an O dangling bond (backed by one Si) with added H near the interface of amorphous SiO2 on monolayer MoS2 (distance from interface 1 into the amorphous SiO2: 1.5 Å) was studied in HSE06+D3(BJ) (remark: one site in one model), where its integrated spin density in charge state 0 equals 0.00 μB.
Within HSE06, interstitial H near the Al2SiO5/GaN(0001) interface (1.8 Å inside GaN from interface 1, where its (0001) Ga face meets Al2SiO5, bonds to 1 N in charge state +1 and to 1 Ga in charge state -1) (remark: one site in one model) is found to have an integrated spin density in charge state +1 of 0.00 μB, a nearest-neighbour distance of the H atom (H–N), q = +1 of 1.009 Å and an IAO-based partial atomic charge on H at total charge +1 of 0.27 e.
Within HSE06+D3(BJ), a near-interface V_O–N defect in an a-Al2O3/ML WSe2 stack (distance from interface 1 into the amorphous Al2O3: 1.7 Å) (remark: one site in one model) is found to have an integrated spin density in charge state +1 of 0.00 μB, a nearest-neighbour distance of the N atom (N–O), q = +1 of 1.516 Å and an IAO-based partial atomic charge on N at total charge +1 of -0.69 e.
Within HSE06, a V_O–H complex near the a-SiO2/β-Ga2O3(-201) interface (at a depth of 1.0 Å inside the β-Ga2O3, measured from interface 1) (remark: one site in one model; the passivant doesn't stay bonded at the defect; its depth differs with its charge) is found to have an integrated spin density in charge state +3 of 0.00 μB, a nearest-neighbour distance of the H atom (H–O), q = +3 of 0.983 Å and an IAO-based partial atomic charge on H at total charge +3 of 0.37 e.
Within HSE06, V_O with added Cl near the a-ZrO2/a-Al2O3 interface (distance from interface 1 into the amorphous Al2O3: 0.1 Å) (remark: one site in one model) is found to have an integrated spin density in charge state +1 of 0.00 μB, a nearest-neighbour distance of the Cl atom (Cl–Al), q = +1 of 2.251 Å and an IAO-based partial atomic charge on Cl at total charge +1 of -0.14 e.
N substituting for O, with extra H, close to the interface of amorphous Al2O3 with bixbyite-type In2O3(001) (site in bixbyite In2O3, depth 7.2 Å, origin at interface 1) was studied in HSE06 (remark: one site in one model; the passivant doesn't stay bonded at the defect; its depth differs with its charge), where its integrated spin density in charge state +5 equals 1 μB and its maximum Hirshfeld spin moment on a single atom (N), charge state +5 equals 0.56 μB.
Within HSE06+D3(BJ), a (V_S + 2F) defect near the interface of amorphous HfO2 with a MoS2 monolayer (within 1L MoS2, 1.5 Å away from interface no. 1) (remark: one site in one model) is found to have an integrated spin density in charge state -3 of 1 μB and a maximum Hirshfeld spin moment on a single atom (Mo), charge state -3 of 0.62 μB.
Within HSE06, a near-interface Si dangling-bond defect in HfSiO4/Si(001) (three Si neighbors) after substitution of B for the undercoordinated atom (depth 0.6 Å in the Si, lower (001) face against HfSiO4, interface 2) (remark: one site in one model) is found to have an integrated spin density in charge state 0 of 0.00 μB, a nearest-neighbour distance of the B atom (B–Si), q = 0 of 2.019 Å and an IAO-based partial atomic charge on B at total charge 0 of -0.45 e.
Within HSE06, Al substituting for the C atom at a dangling-bond site (three Si back bonds) near the interface between SiO2 and the polar faces of 4H-SiC (4H-SiC(000-1) C-face/SiO2, interface no. 2, 0.9 Å on the semiconductor side) (remark: one site in one model; its depth differs with its charge) is found to have an integrated spin density in charge state +4 of 0.00 μB, a nearest-neighbour distance of the Al atom (Al–O), q = +4 of 1.765 Å and an IAO-based partial atomic charge on Al at total charge +4 of 1.50 e.
Cu on Si's site near the interface of pseudomorphic Si0.75Ge0.25 on Si(001) (2.0 Å into the Si0.75Ge0.25 from interface 1, site bonded to 4 Si) was studied in HSE06 (remark: one site in one model), where its integrated spin density in charge state +1 equals 0.00 μB, its nearest-neighbour distance of the Cu atom (Cu–Si), q = +1 equals 2.343 Å and its IAO-based partial atomic charge on Cu at total charge +1 equals 0.63 e.
Within HSE06, O interstitial near the amorphous HfO2/amorphous InGa3Zn2O8 interface (d = 1.0 Å from interface 2 (a-InGa3Zn2O8 side), Hf_1In_1O_2 neighbour shell at q = +2, Hf_2In_1 at q = -2) (remark: one site in one model; the defect moves or rebonds away from this site) is found to have an integrated spin density in charge state -1 of 1 μB, a nearest-neighbour distance of the O atom (O–Hf), q = -1 of 2.043 Å, an IAO-based partial atomic charge on O at total charge -1 of -0.91 e and a maximum Hirshfeld spin moment on a single atom (O), charge state -1 of 0.56 μB.
Within HSE06, substitutional W on the Te site in freestanding 2H-MoTe2 monolayer (remark: the spin is unsure; such sites, shapes and spins missed their lab check) is found to have a N_↑ − N_↓ (q = -2) of 2 μB.